Calculated properties

compound & space group & theory & R at λ = 450 nm [%] & R at λ = 550 nm [%] & R at λ = 633 nm [%] & R at λ = 650 nm [%] \\
\hline
CuSe & P6$_3$mc & DFT-r2SCAN & 20 & 71 & 84 & 85 \\
Ti$_6$TaNb$_2$ & Ibam & DFT-r2SCAN & 57 & 61 & 61 & 61 \\
Ni$_3$PtGa$_3$Al & R3 & DFT-r2SCAN & 51 & 52 & 50 & 50 \\
HfZr$_3$Ru$_4$ & R$\bar{3}$m & DFT-r2SCAN & 47 & 49 & 54 & 54 \\
Ca$_3$Ir & Pnma & DFT-r2SCAN & 49 & 48 & 52 & 52 \\
Ba$_4$SbAs$_2$ & I$\bar{4}$2d & r2SCAN+rVV10 & 31 & 34 & 29 & 27 \\
GdCuAl & P$\bar{6}$2m & DFT-r2SCAN & 52 & 54 & 56 & 55 \\
Mg2Ir3Sn & R-3m & DFT-r2SCAN & 59 & 61 & 61 & 61 \\